Computed values

trigonal NbFe8Al3 (P3m1) by PBEsol -> density of states within about 0.4 eV of the Fermi level 1.020 states/eV per atom, spin polarisation near the Fermi level 1.05 %, largest spin moment on one atom 1.515 μB
tetragonal LaAuIn5 (P4/mmm), neutral In-on-La antisite defect, pure-element reservoirs, 28-atom supercell by HSE06 (remark: doubtful: it includes the strain energy of another functional's geometry) -> formation energy 2.77 eV
orthorhombic TaPt (110) (Cmcm), film 10.8 angstroms in thickness by N12 -> work function 3.91 eV
MoO3-II, Fe incorporated on the Mo sublattice, 1 of 8 replaced by r2SCAN -> net spin moment of the cell 4 μB, largest spin moment on one atom 3.873 μB
CoAgCu6 (P4/mmm), neutral Co-on-Ag antisite, 32-atom cell, from the pure elements by BEEF-vdW (remark: doubtful: it includes the strain energy of another functional's geometry) -> formation energy 0.22 eV
rhombohedral SrMo8C9 (R3m), near configuration by r2SCAN -> lattice constant a 8.991 Å, lattice constant c 17.04 Å, shortest distance between the two Sr atoms 2.689 Å
orthorhombic Sc5HfZn6 (Cmmm) by HSE06 -> theoretical band gap 0.00 eV
monoclinic YSbS3 (010) (P2_1/m), film 10.1 angstroms in thickness by HISS -> theoretical smallest direct gap 2.458 eV
Co4NiCu (P3m1) by PET-OMat-S (machine-learned potential) -> formation energy 0.02 eV per atom
monoclinic Ag2SiTe3 (010) (P2_1/c), film 10.9 angstroms in thickness by PBEsol -> ionization potential 4.98 eV
monoclinic AgAuTe (C2/m), S incorporated on the Te sublattice, 25% S doping by r2SCAN -> density of states within about 0.4 eV of the Fermi level 0.116 states/eV per atom
Sn8Ge7Si (P1) by r2SCAN -> density of states within about 0.4 eV of the Fermi level 0.096 states/eV per atom